Computed values

compound; symmetry; system; functional; remark; result; measured
CaPdAs; P-6m2; -; DFT (PBEsol); -; room-temperature resistivity 21.1 μΩ cm; -
Ba3In2As3P; C2; at 2 GPa; HSE06 hybrid DFT; -; "longest In bond length in the first coordination shell 2.710 Å; ΔV/V0 -4.461 %"; -
RhPdZnIn; Cmm2; -; DFT (PBEsol); -; "density of electronic states g(E) within roughly 0.4 eV on either side of the Fermi level 0.316 states/eV per atom; maximum phonon frequency at Γ (simulation cell) 215.9 1/cm"; -
NbVO5; P4/nmm; -; DFT (PBEsol); -; "polycrystalline shear modulus in the Voigt-Reuss-Hill approximation 46.73 GPa; Hill-averaged Young's modulus 120.2 GPa; C11 229.4 GPa; C12 61.97 GPa; C13 52.96 GPa"; -
SnO2; C2/m; -; DFT (PBEsol); -; "lowest zone-centre optic mode frequency (negative when imaginary) 113.7 1/cm; orientationally averaged electronic relative permittivity εr,∞ 4.066; polarization-averaged long-wavelength refractive index 2.017"; "SnO2 (rutile, P42/mnm): electronic permittivity = 4; SnO2 (tetragonal, P42/mnm): refractive index = 1.997 (293 K)"
Ba3NF3; Pm-3m; -; TASK; -; electron effective mass m* 0.54 m_0; -
MgLu3O; Pm-3m; -; optB88-vdW+U; -; density of electronic states g(E) within roughly 0.4 eV on either side of the Fermi level 0.641 states/eV per atom; -
IrPtCu2; P4mm; at the lattice parameters of IrNiCu2; DFT (PBEsol); -; room-temperature resistivity 8.9 μΩ cm; -
ilmenite-type zinc metasilicate; R-3; under an applied pressure of 10 GPa; BEEF-vdW; -; computed bandgap 4.18 eV; -
MgScHf; P4/nmm; -; HSE06 hybrid DFT; -; formation energy per atom -0.02 eV atom⁻¹; -
HfAlSe; P4/nmm; -; optPBE-vdW; without LO-TO splitting; maximum zone-center phonon frequency (no LO-TO splitting) 376 1/cm; -
molybdenum diphosphide; C2/m; (001) plane strained biaxially by -1.5%; r2SCAN meta-GGA; -; "density of electronic states g(E) within roughly 0.2 eV on either side of the Fermi level 0.194 states/eV per atom; ΔE vs. the undeformed cell 7.493 meV per atom; average in-plane stress (tensile positive) -5.746 GPa"; -
IrN2; P21/c; -1.2% biaxial strain in the (010) plane; CHGNet 0.3.0 (machine-learned potential); "doubtful; without LO-TO splitting"; maximum zone-center phonon frequency (no LO-TO splitting) 768 1/cm; -
RuPtCoNi5; P4/mmm; -; SevenNet-0 (machine-learned potential); -; bulk modulus 223 GPa; -
RbIr2As2; I4/mmm; -; r2SCAN meta-GGA; -; computed bandgap 0.00 eV; -
Ca2MgO3; P-3m1; -; r2SCAN+D3(BJ); -; "orientationally averaged electronic relative permittivity εr,∞ 3.453; polarization-averaged long-wavelength refractive index 1.858; birefringence Δn (ne − no) -0.001"; -
titanium aluminide; Fd-3m; -; SevenNet-0 (machine-learned potential); without LO-TO splitting; maximum zone-center phonon frequency (no LO-TO splitting) 237 1/cm; -
Bi12SnO20; I23; -; HISS; -; electron effective mass m* 0.64 m_0; -
Cs2AgAuCd2Se4; C2/m; -; WC; doubtful: it includes the strain energy of another functional's geometry; mixing energy relative to CsAuCdSe2 and CsAgCdSe2 in the Cmme structure -2.447 meV per atom; -
Ruddlesden–Popper Sr3Ti2O7; -; -; MACE-MPA-0 (machine-learned potential); -; formation energy per atom -3.24 eV atom⁻¹; -
AgAu2AsS4; I-42m; -; HSE06 hybrid DFT; -; computed Eg (direct) 0.305 eV; -
VCu; Pm-3m; -; HSE06 hybrid DFT; -; cell volume per atom 12.7 Å3/atom; -
BaHfAs2O8; C2/m; -; r2SCAN meta-GGA; -; cell volume per atom 15.9 Å3/atom; -
InGa2AlP4; I-42m; -; r2SCAN meta-GGA; -; cell volume per atom 21.6 Å3/atom; -